DFT results

Formula & Symmetry & System & Theory & Result \\
\hline
Ge4Bi3InTe10 & Pm, #6 & neutral Te vacancy (V_Te) (site 5 of 10), 36-atom supercell & LDA & N(E) within ~0.4 eV of EF 0.257 states/eV per atom \\
ZrWO4 & I41/amd & Nb substituting for Zr, 1 in 4 & revTPSS & N(E) within ~0.4 eV of EF 0.803 states/eV per atom \\
Sn2AsTe & P-3m1, #164 & Se substitutional on Te (Se_Te) (site 2 of 2), site fraction 1/9 & PBEsol & N(E) within ~0.4 eV of EF 0.448 states/eV per atom \\
V5Mo3 & P4/mmm & Hf substituting for Mo (site 2 of 2), 1 in 12 & r2SCAN+D3(BJ) & N(E) within ~0.4 eV of EF 1.126 states/eV per atom \\
MgCd4O5 & I4/m & - & vdW-DF-C09 & N(E) within ~0.4 eV of EF 0.189 states/eV per atom \\
1T-HfTe2 & P-3m1 & - & HSE06 & N(E) within ~0.4 eV of EF 0.126 states/eV per atom \\
Al3Co2Rh & P4/mmm, #123 & neutral Rh vacancy (V_Rh), 24-atom supercell & r2SCAN & N(E) within ~0.4 eV of EF 0.353 states/eV per atom; spin polarization ratio near the Fermi energy 35.25 %; cell spin magnetic moment 2.704 μ_B; largest atomic spin magnetic moment 0.508 μ_B \\
Sc2Co3Al & R-3m & neutral B interstitial, 24-atom cell & LDA & N(E) within ~0.4 eV of EF 0.946 states/eV per atom \\
Rh3Ca2P & R-3m, #166 & Pd substitutional on Rh (Pd_Rh), site fraction 1/12 & HSE06 & N(E) within ~0.4 eV of EF 0.347 states/eV per atom \\
Co3Si3Ge & Cm & - & HSE06 & N(E) within ~0.4 eV of EF 0.410 states/eV per atom \\
NbIr & P4/mmm & Bi substituting for Ir, 1 in 16 & r2SCAN & N(E) within ~0.4 eV of EF 0.687 states/eV per atom \\
Ni5Mo & F-43m, #216 & - & PBEsol & N(E) within ~0.4 eV of EF 0.993 states/eV per atom \\
GaRu2Ni2Y4 & Cm, #8 & - & optB88-vdW & N(E) within ~0.4 eV of EF 0.760 states/eV per atom \\
SnPt4Sc5 & P4/mmm, #123 & Hf substitutional on Sc (Hf_Sc) (site 3 of 3), site fraction 1/20 & r2SCAN+SOC & N(E) within ~0.4 eV of EF 0.605 states/eV per atom \\
AlZn8Mg3 & Cm, #8 & neutral Al on the Mg site (Al_Mg) (next to 1 Al, 3 Mg and 12 Zn), 36-atom supercell & LDA & N(E) within ~0.4 eV of EF 0.296 states/eV per atom \\
NbHf3N4 & R-3m, #166 & Bi substitutional on Nb (Bi_Nb), site fraction 1/4 & HSE06 & N(E) within ~0.4 eV of EF 0.262 states/eV per atom \\
Zr8Al2C3N3 & P-3m1 & P substituting for C (site 1 of 2), 1 in 9 & PBEsol & N(E) within ~0.4 eV of EF 0.303 states/eV per atom \\
Mg2Au4Sn & C2/m & neutral Au vacancy (next to 8 Au and 6 Mg), 42-atom cell & HISS & N(E) within ~0.4 eV of EF 0.244 states/eV per atom \\
MoW3Ta3 & R3m, #160 & - & HSE06 & N(E) within ~0.4 eV of EF 0.535 states/eV per atom \\
Hf3Zr3GaBi2 & P-62m & neutral Bi vacancy, 27-atom cell & r2SCAN & N(E) within ~0.4 eV of EF 0.594 states/eV per atom \\
Al2Ru3TaTi4 & P4mm, #99 & neutral Ti vacancy (V_Ti) (site 4 of 4), 40-atom supercell & PBEsol & N(E) within ~0.4 eV of EF 0.787 states/eV per atom \\
B20 GaPd & - & Sn substitutional on Ga (Sn_Ga), site fraction 1/16 & r2SCAN & N(E) within ~0.4 eV of EF 0.235 states/eV per atom \\
Hf6C5 & R-3m, #166 & - & PBEsol & N(E) within ~0.4 eV of EF 0.397 states/eV per atom \\
NbZrTe4 & C2/m, #12 & - & rev-vdW-DF2 & N(E) within ~0.4 eV of EF 0.572 states/eV per atom \\
CoPtO2 delafossite & - & Ca substitutional on Pt (Ca_Pt), 25% Ca doping & r2SCAN+SOC & N(E) within ~0.4 eV of EF 0.096 states/eV per atom \\
CuNi & Pmma, #51 & - & r2SCAN & N(E) within ~0.4 eV of EF 1.336 states/eV per atom \\
Zn3LaMg2 & P6/mmm, #191 & - & r2SCAN & N(E) within ~0.4 eV of EF 0.408 states/eV per atom \\
Ba2Pd4Sn3Bi & C222 & Pb substituting for Sn (5-fold site), 1 in 9 & mBEEF & N(E) within ~0.4 eV of EF 0.480 states/eV per atom \\
Au2AgSn4 & R-3m & Ga substituting for Sn (4-fold site), 25% Ga & HSE06 & N(E) within ~0.4 eV of EF 0.317 states/eV per atom \\
Ga2Pd3Ba & P6/mmm, #191 & neutral Ba vacancy (V_Ba), 36-atom supercell & r2SCAN+SOC & N(E) within ~0.4 eV of EF 0.297 states/eV per atom \\
ZnAu7Sr2 & P-4m2, #115 & - & HSE12s & N(E) within ~0.4 eV of EF 0.336 states/eV per atom \\
Cu7Ni2 & P-31m, #162 & neutral Cu vacancy (V_Cu) (next to 10 Cu and 2 Ni), 27-atom supercell & r2SCAN+rVV10 & N(E) within ~0.4 eV of EF 0.568 states/eV per atom \\